DFT results

ordered Ge0.75Si0.25O2 in Pmm2, no. 25 by r2SCAN => ρ 5.782 g/cm3, mean distance to the closest neighbouring atom 1.830 Å, lattice parameter a 6.159 Å, unit-cell edge length b 6.165 Å, c-axis lattice parameter 5.657 Å